DFT results

PBE0-D3(BJ) predicts that the gas-phase reaction Ir(acac)3 → Ir(acac)2 + acac (acac: acetylacetonato) has an Ir-O bond length to the leaving ligand in the reactant of 2.001 angstrom, a total Wiberg-Mayer bond order to the leaving ligand of 0.88, a Bader fragment charge of the leaving ligand before dissociation of -0.56 e and an unrelaxed electronic dissociation energy of 559 kJ mol⁻¹.